Calculated properties

crystal, space group, functional, remark, total magnetic moment per atom [μ_B/atom]
NiMn₃Si₄, R3, DFT-r2SCAN, -, 0.6
Mn₃Li₆O₂F₈, Pm, r²SCAN+U, -, 0.0
Ta₂CN, P6₃/mmc, DFT-r2SCAN, -, 0.0
O3-cobalt dioxide, -, DFT-r2SCAN, the magnetic order is undecided, 0.0